First-principles data

Calculations on InGa2AlO6 in C2/m with PBEsol yield a density of 5.67 g cm⁻³ and an energy relative to the most stable decomposition products of 42 meV/atom.